First-principles data

At the r2SCAN+rVV10 with HSE06 band edges level, the SrZn2As2 (0001)/Xe (111) interface shows a valence band lineup (SrZn2As2 measured from Xe) of 3.29 eV and a conduction band lineup (SrZn2As2 measured from Xe) of -2.59 eV. According to r2SCAN+rVV10, YIr2 (110) on an InGaSb2 (100) [zincblende (110)] substrate (remark: this method failed a lab check: work of separation) has an ideal work of separation of 2.61 J m-2. According to r2SCAN+rVV10, CaTi2O4 (021) on a NiSi (001) substrate has an ideal work of separation of 3.06 J m-2, a shortest nearest-neighbour distance across the interface of 1.70 Å and a junction contact potential of -0.696 eV. According to r2SCAN+rVV10 with HSE06 band edges, the GaAs (110)/SiGe (110) interface, fit 2 has a valence band lineup (GaAs measured from SiGe) of -0.292 eV and a conduction band lineup (GaAs measured from SiGe) of 0.00533 eV. According to r²SCAN, Mo2CuAl5 (P4/mmm) has an average volume per atom of 14.5 Å^3/atom. At the a dielectric-dependent hybrid + spin-orbit coupling level, the junction between NaNbO3 and KxNa1−xTaO3 (x = 0.5), strained to NdGaO3 (001) (remark: this method failed a lab check: barrier for electrons) shows a conduction band lineup (K0.5Na0.5TaO3 measured from NaNbO3) of 0.465 eV. According to r2SCAN+rVV10, ZrSe3 (001) on a BaF2 (111) substrate has an ideal work of separation of 0.283 J m-2, a shortest nearest-neighbour distance across the interface of 3.26 Å and an interfacial dipole of -0.171 eV. According to r2SCAN+rVV10, 2L-Ta2Se3 has an out-of-plane interlayer force constant per unit area of 63.4 GPa/nm, an interlayer shear force constant per unit area of 14.6 GPa/nm and a vdW gap between facing atomic planes of 2.08 Å. According to r²SCAN, W on In2AsP(110) has an interface energy of 1.57 J m-2. According to r2SCAN+rVV10, P63/mmc InGaO3(0001) on I4/mmm Rb2HgO2(001), fit 2 has an ideal work of separation of 0.371 J m-2, a shortest nearest-neighbour distance across the interface of 2.95 Å and an interfacial dipole of 1.23 eV. According to r2SCAN+rVV10 with HSE06 band edges, Fm-3m Xe(110) on Pnma SnS(100) has a valence band lineup (Xe measured from SnS) of -3.31 eV and a conduction band lineup (Xe measured from SnS) of 2.43 eV. At the r2SCAN+rVV10 level, FePt (100) on a Gd3GaO6 (110) substrate shows a shortest nearest-neighbour distance across the interface of 2.09 Å and an interfacial dipole of 1.61 eV. According to r2SCAN+rVV10 with HSE06 band edges, the LaInO3 (100)/tetragonal BaTiO3 (110) interface has a valence band lineup (LaInO3 measured from BaTiO3) of -0.160 eV and a conduction band lineup (LaInO3 measured from BaTiO3) of 0.905 eV. At the r²SCAN level, CoLuSn (No. 62) shows a density ρ of 9.84 g/cm^3, a ΔE vs. competing phases of 5 meV/atom, a cohesive energy of the solid of 4.55 eV per atom and a DOS at E_F of 0.57 per eV per atom. At the r2SCAN+rVV10 level, CoAl(110) on Hf-ended SrHfO3(101) (orthorhombic perovskite structure) shows an interface distance d_int of 2.09 Å. At the r2SCAN+rVV10 with HSE06 band edges level, Zr (10-10)/BaHBr (001) (remark: this method failed a lab check: a barrier's change between two metals on one substrate) shows a Φ_Bn of 0.875 eV and a Φ_Bp of 3.20 eV.